DFT results

Q: What does LDA give for Co3Ru7 (P-6m2) (remark: doubtful: it includes the strain energy of another functional's geometry)?
A: The E_form is 0.09 eV/atom.

Task: estimate the vdW-DF2 result for an InPt2Np2(100) slab (P4/mbm) (3.8 Å film) (remark: not the ground state; doubtful: it includes the strain energy of another functional's geometry).
Answer: E_surf 0.96 J/m^2

Q: What does SevenNet-l3i5 (machine-learned potential) give for Fe(Ir)[0] in Ir2FeMg (P4/mmm) (32-atom cell, from the pure elements)?
A: The defect formation energy is 0.07 eV.

Q: What does LDA give for Pd(Mg) (site 1 of 2) in magnesium orthosilicate (P-3m1) (1 in 8) (remark: doubtful: it includes the strain energy of another functional's geometry)?
A: The substitutional energy is 6.70 eV.

Task: estimate the PBEsol result for Ge substituting for In in wolframite InTaO4 (P2/c) (1 in 4) (remark: doubtful).
Answer: total magnetic moment per cell 0.484 Bohr magnetons and largest local spin magnetic moment μ_spin 0.113 Bohr magnetons

Task: estimate the PBEsol result for Y2RuNi (Fm-3m).
Answer: density of electronic states g(E) within roughly 0.2 eV on either side of the Fermi level 0.563 states/eV per atom and average v_F 4.015 10⁵ m/s

Task: estimate the HSE06 result for a HfLaSbO6(11-20) slab (P312) (8.1 Å film).
Answer: theoretical E_g^dir 4.234 eV

Q: What does r²SCAN give for an AlGa2Pd4Ca(10-10) slab (R-3m) (5.0 Å film) (remark: doubtful)?
A: The density of electronic states g(E) within roughly 0.2 eV on either side of the Fermi level is 0.370 states/eV per atom.

Task: estimate the PBEsol+DMFT result for MnK3H5 (I4/mcm) (remark: not the ground state).
Answer: largest long-lived d-shell local moment in the paramagnetic state 4.694 Bohr magnetons and maximum instantaneous local moment of a d shell 4.728 Bohr magnetons

Task: estimate the r²SCAN result for the neutral vanadium self-interstitial in In3VMg2S8 (R-3m) (28-atom cell).
Answer: maximum change in position of a host atom 0.559 Å

Task: estimate the r2SCAN+SOC result for Pt2TiZrSi2 (R3m).
Answer: electron band mass 0.48 mₑ

Q: What does HSE06 give for an AlRhRuSi(110) slab (F-43m) (4.2 Å film)?
A: The WF is 4.75 eV.

Q: What does LDA give for the (100) surface of Cs2MoOBr5 (I4mm) (11.2 Å film)?
A: The net spin moment is 0.11 Bohr magnetons per atom.

Task: estimate the PBEsol+DMFT result for Ti(Sc) (site 1 of 3) in MnSc3S6 (R3) (1 in 9).
Answer: largest long-lived d-shell local moment in the paramagnetic state 4.414 Bohr magnetons and maximum instantaneous local moment of a d shell 4.470 Bohr magnetons

Task: estimate the r²SCAN result for V(O)[0] in NiBa3N2O (P4/mmm) (28-atom cell, from the pure elements).
Answer: defect formation energy 5.86 eV

Task: estimate the r²SCAN result for a CoAgF4(010) slab (Cmmm) (7.2 Å film) (remark: not the ground state).
Answer: net spin moment 0.67 Bohr magnetons per atom